Fm-3m YB12(100) on P4/nmm SrTiN2(001)
functional: r²SCAN+rVV10
remark: this method failed a lab check: work of separation
work of interfacial separation: 2.35 J/m²

I4/mcm Mo2B(101) on C2/c Ta2O5(100)
functional: r²SCAN+rVV10
remark: this method failed a lab check: work of separation
work of interfacial separation: 2.00 J/m²

I4/mcm Pt3Ge(112) on Pnma Sb2S3(100)
functional: r²SCAN+rVV10
remark: this method failed a lab check: work of separation
work of interfacial separation: 1.17 J/m²

Fe(110) on Pd2Si(11−21) (Fe2P structure)
functional: r²SCAN+rVV10
work of separation (WoS): 3.80 J/m²
work of adhesion (capped at twice the metal surface energy): 3.80 J/m²
contact angle θ: 70 degrees
interfacial distance: 1.80 angstrom